DFT results

With DFT (LDA), we obtain for polar orthorhombic (Pca21) Hf0.5Zr0.5O2 with La on 6.25% of the cation sites and Ta on 6.25% of the cation sites ((001) film, equibiaxial strain -2%, one SQS realization, cell contents Hf14Zr14La2Ta2O64) (remark: not checked against measurements) a unit-cell dimension a of 5.112 Å, a cell length b of 4.934 Å and a unit-cell dimension along the c axis of 5.130 Å.
Calculations on wurtzite Al0.75Sc0.25N doped with 12.5% La on the cation sites (zero stress, one Al30Sc12La6N48 special quasirandom structure (SQS)) with r2SCAN+rVV10 yield a clamped static relative permittivity perpendicular to the c axis of 11.79 and an ε33^S (static) of 15.63.
Calculations on the reaction BuSH → SBu* + H* (by S-H scission; BuSH = butanethiol) on amorphous HfO2 with 6.7 OH per nm² (1.19 nm² cell, gas at 10 Pa) with transition-state theory on HSE06-D3(BJ)//r2SCAN+rVV10 (remark: r2SCAN+rVV10 missed its lab check on sticking probabilities; one patch of a glass that a learned potential made; the product can fall back, so it assumes a further step that takes 1 s; the product is barely a minimum; with estimated vibrations) yield a log₁₀ of the net reaction rate per surface site (s⁻¹) at 150 °C, side reactions ignored of -2.7, a log₁₀ of the net reaction rate per surface site (s⁻¹) at 250 °C, side reactions ignored of -4.5, a log₁₀ of the net reaction rate per surface site (s⁻¹) at 350 °C, side reactions ignored of -6.1 and a log₁₀ of the net reaction rate per surface site (s⁻¹) at 450 °C, side reactions ignored of -7.2.
With RPBE, we obtain for the Au–vacancy pair in Mo (lowest-energy structure on the migration pathway) (remark: the same calculation in PBEsol missed its lab check) an algebraically smallest eigenvalue of Pij, the elastic dipole tensor (positive if the crystal expands) of -9.6 eV, a median of the three elastic dipole tensor eigenvalues (positive when the crystal tends to expand) of -5.7 eV and a largest eigenvalue of the defect force-dipole tensor (positive when the defect expands the lattice) of -5.7 eV.
With r2SCAN-D4//ωB97X-D3(BJ), we obtain for the gas-phase insertion Ta(CH3)3Cl2 + SiH2 → Ta(SiH2Cl)(CH3)3Cl (remark: the same calculation in ωB97M-V missed its lab check on transition metals' reaction enthalpies; the bond is only partly broken in the product) a ΔHr(T = 298 K) of -161.9 kJ/mol.
With HSE06-D3(BJ)//r2SCAN+rVV10 with a ωB97M-V cluster correction, we obtain for the reaction GeH3* + H* → GeH2* + H2(g) (elimination from an adsorbed fragment; the group's H leaves with the other site's H) at neighbouring atoms of two dimers in one row (Ge-GeH3 and Ge-H) on otherwise H-terminated Ge(001)-(2×1) (slab model with a 2.56 nm² lateral cell) (remark: not checked against measurements; includes a rearrangement after desorption) a desorption energy of the volatile product of -1.23 eV.
With binary-encounter-Bethe (BEB) theory on Hartree-Fock orbitals with an ωB97M-V threshold, we obtain for gaseous GaH2(OiPr) (name: dihydrido(isopropoxo)gallium) (remark: not checked against measurements) a total ionisation cross section σ_ion for 70 eV electrons of 13.0 Å², a total ionisation cross section σ_ion for 100 eV electrons of 12.9 Å², a total ionisation cross section σ_ion for 200 eV electrons of 10.5 Å², a total ionisation cross section σ_ion for 500 eV electrons of 6.43 Å² and a total ionisation cross section σ_ion for 1000 eV electrons of 4.00 Å².
Calculations on gaseous BCl(NH3) (name: amminechloroboron) with PBE0-D3(BJ)//ωB97X-D3(BJ) (remark: not checked against measurements) yield a vertical IE of 7.05 eV and a first adiabatic ionization energy of 6.37 eV.
Calculations on a Si atom (in Cl5Si2; bonded to 2 Cl and Si, and to 3 O of the surface) of reacted Si2Cl6 (split into Cl5Si2 (on Al and O) and Cl (on Al)) on Al2O3(0001) (α phase, clean surface) (coverage = 0.73/nm2) with r2SCAN on r2SCAN+rVV10 geometries (remark: other products may be lower) yield a net Bader charge of the silicon atom in the ground state of 2.52 e, a Bader charge on Si in the core-hole state, including the charge of the hole of 1.97 e and a Bader electrons gained by the adsorbate upon core-hole creation (overestimates the charge transfer) of 0.49.
Calculations on the reaction HfI4 → HfI3* + I* on hydroxylated monoclinic ZrO2(-111), with 4.5 bridging OH per nm² (1.33 nm² cell, gas at 10 Pa) with transition-state theory on ωB97M-V//r2SCAN+rVV10 (remark: r2SCAN+rVV10 missed its lab check on sticking probabilities) yield a log10 of the reverse rate constant in s⁻¹ at 250 °C of 6.9.
Calculations on fluorine at a Σ5 coincidence-site-lattice symmetric tilt boundary in fcc Cu, (210) plane and [001] tilt axis (substitutional at Cu site, 7.0 solute atoms/nm²) with r2SCAN + Landauer transport (remark: this method missed its lab check on pure metals' clean boundaries; the solute changed the boundary's structure) yield a change in specific resistance relative to the clean grain boundary of 1.28 fΩ m², a resistance–area product (RA) of 1.42 fΩ m², a ⟨R⟩, average electron reflection probability of 62.2 % and an area-normalized Landauer conductance of 0.4373 ×10¹⁵ S/m².
With r2SCAN+rVV10, we obtain for iPrOH adsorbed on amorphous SiO2 with 4.1 Si-CH3 per nm² (coverage 0.69 per nm², intact) (remark: one small patch, and a learned potential made the glass) an E_def,surf of 0.02 eV, a deformation energy of the adsorbate of 0.00 eV, a ΔE_int of the deformed adsorbate and slab of -0.54 eV and a change in nonlocal dispersion energy on adsorption of -0.31 eV.
With DFT (LDA), we obtain for antipolar Pbca HfO2 with a cation-site Sc fraction of 6.25% and O-site vacancy fractions of 1.56% compensating plus 1.56% uncompensated (zero stress, one Hf30Sc2O62 special quasirandom structure (SQS)) (remark: not checked against measurements) a ΔE vs. Pca2_1 of -14.0 meV per formula unit.
With DD-PBE0 on HSE06 geometries, we obtain for N on the O site in MgO (charge +1, spin 1, about D3d symmetry, nucleus: N with 6 Mg at 2.22 Å, part of the defect and with the most spin) a ¹⁴N isotropic hyperfine coupling constant of 10.1 MHz, an axial part b of the ¹⁴N hyperfine interaction (A∥ = a_iso + 2b) of -19.4 MHz, an e²Qq/h (¹⁴N) of -7.54 MHz and a spin density integrated over the atom's Voronoi cell of 1.579 electrons.
With ωB97M-V/C-PCM//B3LYP-D4, we obtain for the aqueous cleavage of the Ga-O bond of Ga(OH)2(H2O)-OSn(OH)3 (a cluster model of an oxide of In, Ga, Zn or Sn, such as IGZO or ITO) by HF with H3O⁺ (3 more waters included explicitly, 1 mol dm⁻³ etchant with its components already associated, metal first takes up the new ligand) (remark: this method missed its lab check; the change with temperature is unreliable; the metal has fewer neighbors than in many solids, so may react far more easily than its film; the metal may hold too few waters; ωB97M-V's barriers on metals are below measured ones; forms with a further bridge, which can be much lower, were left out) a base-10 logarithm of the per-bond Eyring rate in s⁻¹ at 80 °C and a pre-associated etchant concentration of 1 mol L⁻¹ of 9.0.
Calculations on the reaction [C2H3O2]* + Mo(NtBu)2(NMe2)2 → NMe2* + [C2H3O2]Mo(NtBu)2(NMe2)* (Mo(NtBu)2(NMe2)2 = bis(tert-butylimido)bis(dimethylamido)molybdenum) at a full inhibitor layer of acetic acid (bound by AcOH → C2H3O2* + ½ H2; 7.4 per nm²), less one molecule per cell, on bare W(110) (1.48 nm² cell, gas at 10 Pa) with transition-state theory on rev-vdW-DF2//r2SCAN+rVV10 (remark: not checked against measurements; from a constrained structure, not a true saddle; with estimated vibrations) yield a base-10 logarithm of the unimolecular rate constant from the adsorbed state in s⁻¹ at 250 °C of -40.0.
With ωB97M-V//ωB97X-D3(BJ), we obtain for the gas-phase reaction SiCl3(CH2CH2CH3) + B(OH)(OSiH3)2 → SiCl2(CH2CH2CH3)(OB(OSiH3)2) + HCl (second reactant: a molecular model of boron's hydroxyl; surface modeled: silica) (remark: not checked against measurements; part of the path wasn't followed, so the barrier may be higher) a 298 K activation enthalpy for the singlet channel measured from the separated-reactant asymptote of 90.7 kJ/mol.
Calculations on the aqueous equilibrium [GeCl(OH)3] + Cl⁻ + H⁺ ⇌ [GeCl2(OH)2(H2O)] with ωB97M-V/SMD//B3LYP-D4 with no outer waters and a literature proton hydration energy (remark: not checked against measurements, and ωB97M-V/SMD's mean absolute error on binding constants is 8.1 log units) yield a common logarithm of the reaction equilibrium constant at 25 °C of -1.3 and a standard molar Gibbs energy of reaction at 25 °C of 7.4 kJ/mol.
Calculations on gaseous VCl3(NHMe)⁻ (triplet, anion of: trichloro(methylamido)vanadium) with B2GP-PLYP-D3(BJ)//ωB97X-D3(BJ) (remark: the singlet is spin-contaminated, so the true gap is probably about twice this) yield an electronic energy difference (singlet minus triplet) of 0.57 eV.
With harmonic transition-state theory on RPBE//rev-vdW-DF2, we obtain for the reaction Ti(NH2)(Cp)* → TiCp(NH)* + H* on N/Ti-terminated TiN(100) a base-10 logarithm of the forward reaction rate constant in s⁻¹ at 200 °C of 2.8, a base-10 logarithm of the forward reaction rate constant in s⁻¹ at 300 °C of 4.5, a base-10 logarithm of the forward reaction rate constant in s⁻¹ at 400 °C of 5.8 and a log10 of the reverse reaction rate per site in s⁻¹ at unit coverages and 300 °C of 7.0.
Calculations on the first activated complex formed as HF breaks the Si–N bond of Si(NHSiH3)2(NH2)–NH2 (a cluster mimicking silicon nitride) in aqueous medium (3 further explicit waters, etchant at 1 mol/L, associative path; at this point: Si-F forms) with ωB97M-V/SMD//B3LYP-D4 yield a Wiberg bond index (WBI) for the Si-N bond to the departing group of 0.83, an intrinsic atomic orbital (IAO) charge on the Si center of 1.75 e, an IAO partial charge of the leaving nitrogen atom of -1.01 e and a Wiberg bond index of the forming Si–F bond of 0.12.
With PBEsol (partly with r2SCAN force constants) + T-matrix and Boltzmann transport, we obtain for Sn on the C site in 4H-SiC (polytype 4H, site C_h, defect charge q = 0, defect conc. 1E20/cm3, temp. 300 K, relaxation-time approx.) (remark: the same calculation in r2SCAN missed its lab check; from a small supercell, whose images affect the defect strongly) a 50% accumulation frequency of the lattice thermal conductivity of 2.6 THz and a Λph at 50% cumulative κph of 400 nm.
Calculations on the gas-phase dissociation SiI(OMe)3 → Si(OMe)3 + I with PBE0-D3(BJ)//ωB97X-D3(BJ) (remark: not checked against measurements) yield a bond dissociation energy at 0 K of 3.57 eV.
With r2SCAN with HSE06 band edges, we obtain for interstitial Ta in zinc-blende BP (space group F-43m) (remark: a lower state may be missing; such peaks were too low in GaN) an emission peak energy for radiative hole capture in charge state 0 of 1.14 eV.